* Si(100)-(2×1), with one NH2 and one H on each dimer, and every NH2 on the same side of the row, gain peak (mostly the antisymmetric C-H stretch of CH3 bonded to Si) in the infrared difference spectrum (after less before, reacting groups only, field normal to the surface, 20 cm-1 line width) of the step N-H* + SiMe3(NMe2) → N-SiMe3* + HNMe2, 1.2 nm² cell: r²SCAN+rVV10 (remark: not checked against measurements; this method's intensities are noisy on Si and Ge, and weak ones by twofold or more; the product may have lower forms) infrared intensity gained (per cell, as that of one line of the same height) 12 km/mol
* β-Si3N4(0001) with 6.0 NH2/nm² and 6.0 NH/nm², gain peak (mostly the N-H stretch of hydrogen-bonded NH bonded to two Si) in the infrared difference spectrum (after less before, reacting groups only, field normal to the surface, 20 cm-1 line width) of the step N-H* + SiMe2(NMe2)2 → N-SiMe(NMe2)2* + CH4, cell area 1.5 nm²: r²SCAN+rVV10 (remark: not checked against measurements; the product may have lower forms) infrared intensity gained (per cell, as that of one line of the same height) 41 km/mol